{"formula": "Ba2CdAs2", "sg": "Cmc21", "xc": "r2SCAN+rVV10", "effective electron mass in the b direction [m₀]": 0.16, "electron effective mass along [001] [m₀]": 0.19, "electron effective mass along a [m₀]": 0.24}
{"formula": "NaCrGe2Cl8", "sg": "P-1", "xc": "HSE06", "calculated electronic band gap [eV]": 2.99}
{"formula": "Na2PuBr2Cl4", "sg": "C2/m", "xc": "r2SCAN+rVV10", "electron DOS mass mde [m₀]": 12, "effective density of states in the conduction band at 300 K [per cm³]": 1e+21, "energy separation to the next conduction band of the same spin [eV]": 0.30, "energy offset to the CBM of the other spin channel [eV]": 1.07, "effective mass of holes [m₀]": 2.0, "hole density-of-states effective mass [m₀]": 1.8}
{"formula": "Rb2PtHgH6", "sg": "P-3m1", "xc": "r2SCAN+rVV10 shifted to the HSE06 gap", "static index of refraction (electronic only)": 1.77, "high-frequency dielectric constant": 3.13, "refractive index n (λ = 589 nm)": 1.83, "optical birefringence (λ → ∞)": 0.061, "birefringence Δn at 589 nm": 0.077, "Abbe number": 18}